Calculated properties

When LiSb$_{3}$O$_{4}$I$_{2}$ [Amm2] is calculated with r2SCAN+D4, the theoretical minimum direct energy gap is 2.290 eV. When ZnIr$_{2}$Ga [Fm$\bar{3}$m] (fixed ZnCo$_{2}$Ga cell) is calculated with DFT-PBEsol (remark: without LO-TO splitting), the maximum zone-center phonon frequency (no LO-TO splitting) is 308 cm^-1.